compound & symmetry & case & theory & remark & result \\
\hline
α-cristobalite SiO2(101) with 4.9 single silanols per nm² & - & reaction O-SiPh(OMe)2* + H2O + H2O → O-SiPh(OH)(OMe)* + MeOH + H2O (co-reactant's ligand exchange; following O-H* + SiPh(OMe)3 → O-SiPh(OMe)2* + MeOH; the grafted Si is bonded to one O of the surface), 1.63 nm² cell & HSE06-D3(BJ)//r2SCAN+rVV10 & r2SCAN+rVV10 missed its lab check on barriers; a higher saddle may lie on the way & activation barrier from the adsorbed state 1.33 eV; E$_{TS}$ relative to separated reactants 0.01 eV; reverse activation barrier measured from the adsorbed final state 0.98 eV; overall kinetic barrier for reaction and desorption (largest cumulative climb between any state and a later one) 1.35 eV \\
the gas-phase dissociation RhMe(CO) → RhMe + CO & - & - & CCSD(T)//ωB97X-D3(BJ) & not checked against measurements; some of this molecule's thresholds have a large triples correction; a ground state's spin is unsure & bond dissociation energy at 0 K 2.17 eV \\
the reaction O3* → O2* + O* on Rh(111) precovered with 6.0 O per nm² & - & 1.01 nm² cell & r2SCAN+rVV10//rev-vdW-DF2 & the same calculation in rev-vdW-DF2 missed its lab check on clean surfaces' barriers; the slab's lower magnetic state isn't used & activation barrier for the back reaction starting from separately adsorbed products 2.39 eV; E$_{TS}$ relative to the gas-phase reactant -2.59 eV \\
gaseous GaH(SiMe3) & - & name: hydrido(trimethylsilyl)gallium & ωB97M-V//ωB97X-D3(BJ) & not checked against measurements & EA_ad 1.26 eV \\
a-Ga-Zn-O (cation ratio Ga:Zn = 2:1) & - & Ga atom (bonded to 4 O; 3.76 Å from the defect) at an O vacancy holding one H (charge -1; as H on metal; the missing O was bonded to 2 Ga and 1 Zn; nearest metals Ga at 1.3 Å, Ga at 2.0 Å, Zn at 2.1 Å, Ga at 3.1 Å and Ga at 3.3 Å) & r²SCAN & not checked against measurements; a learned potential made the glass; metals trap two of the electrons, and in HSE06 such forms are almost never as stable as charge +1; without the cell's charged background, about 0.2 eV higher per unit of positive charge; with the core hole its sign may differ & initial-state chemical shift of the Ga 1s binding energy from its mean in the defect-free film 0.02 eV; ΔE$_{B}$(Ga 1s, initial state) with respect to the same site in the defect-free cell 0.24 eV \\
polar orthorhombic (Pca21) Hf0.5Zr0.5O2 with Ti on 6.25% of the cation sites & - & (001) film at -3% biaxial strain, one quasi-random Hf15Zr15Ti2O64 cell, single domain, axis 1 the long one and 3 along the polarization as counted from fluorite & r2SCAN+rVV10 & not checked against measurements & elastic constant C$_{11}$ 489 GPa; elastic constant C$_{22}$ 403 GPa; elastic constant C$_{33}$ 429 GPa; elastic constant C$_{23}$ 165 GPa; elastic constant C$_{13}$ 149 GPa; elastic constant C$_{12}$ 223 GPa \\
transition state of the gas-phase oxygen transfer Ir(EtCp) + N2O → IrO(EtCp) + N2 & - & triplet path & ωB97X-D3(BJ) & - & breaking N–O bond length 1.52 Å; bond order (Mayer) of the N–O bond undergoing cleavage 0.80; bond-forming Ir···O distance 1.99 Å; MBO(Ir···O) for the bond being formed 0.74 \\
a-Ga-Zn-O (cation ratio Ga:Zn = 1:5) & - & Zn atom (neighbours O at 1.96, 1.99, 2.00 and 2.02 Å; nearest metal Ga at 2.94 Å; 4.1 Å from the defect) at interstitial H (charge 0; as H on metal; nearest metals Zn at 1.7 Å, Zn at 1.7 Å, Zn at 2.4 Å, Ga at 3.0 Å and Ga at 3.3 Å) & LAK on r2SCAN geometries & a learned potential made the glass; the isotropic part lacks core polarization; this form is never the stable one in HSE06 & isotropic part of the ⁶⁷Zn hyperfine interaction -7.9 MHz; principal ⁶⁷Zn HFCC (smallest in magnitude) -6.4 MHz; intermediate-magnitude principal value of the ⁶⁷Zn hyperfine tensor -7.7 MHz; ⁶⁷Zn hyperfine tensor eigenvalue of greatest magnitude -9.8 MHz \\
dissociation of adsorbed SiH$_{3}$OH into adsorbed SiH$_{3}$ and OH on the Si-terminated (112) surface of tetragonal WSi$_{2}$ & - & - & RPBE//rev-vdW-DF2 & - & forward barrier E$_{a}$,fwd, referenced to the adsorbed reactant 0.43 eV; E$_{TS}$ relative to the gas-phase reactant 0.43 eV \\
gas-phase ion-pair formation e⁻ + PtMe3 → PtMe2⁺ + CH3⁻ + e⁻ & - & - & r2SCAN-D4//ωB97X-D3(BJ) & not checked against measurements & 0 K thermochemical threshold energy 9.77 eV \\
Au$_{2}$Y & I4/mmm, no. 139 & - & RPBE & not checked against measurements & (ρ₀λ)_a, constant mean free path 17.6 ×10⁻¹⁶ Ω m²; (ρ₀λ)_c, constant mean free path 13.8 ×10⁻¹⁶ Ω m²; directionally averaged resistivity–mean free path product, constant-λ approximation 16.1 ×10⁻¹⁶ Ω m² \\
single H trapped at an O vacancy in amorphous In–Zn–O with an In:Zn cation ratio of 1:3 & - & mean over sites & r²SCAN & a learned potential made the glass; not checked against measurements; leaves out levels buried in the valence band, so may be too shallow; some of its traps are shallow in r2SCAN, and may ionise in a larger cell & position of the filled Kohn-Sham defect state relative to the CBM, q = -1 0.04 eV \\